Compound & System & Functional & Remark & Bond length between adsorbate Ga and surface Si [Å] & Δz above the uppermost heavy atom of the adsorbate-free surface [Å] \\
\hline
clean C54 TiSi2(001) surface & Ga atom (bonded to Si of the surface) of reacted GaCl3 (split into Ga (on Si) and 3 × Cl (on Ti)), at a coverage of 0.64/nm² & r2SCAN+rVV10 & the thin slab distorts; the surface is metastable, as it has a lower form; other products may be lower & 2.66 & 2.6 \\